MACE-MPA-0+D3(BJ) (machine-learned potential) run on thallium mercury selenide (Tl₂Hg₃Se₄) (space group C2/c, monoclinic), Se-site As (site 1 of 2), 1 of 16 replaced finished: substitution energy E_sub = 1.11 eV
MACE-MPA-0 (machine-learned potential) run on Ti₃Al intermetallic (space group P6₃/mmc, hexagonal), Al-site Cu, 1 of 12 replaced finished: substitution energy E_sub = 1.32 eV